{"formula": "Mg2Y2O5", "sg": "P63/mmc, hexagonal", "xc": "DFT-r2SCAN", "formation enthalpy [eV/atom]": -3.30}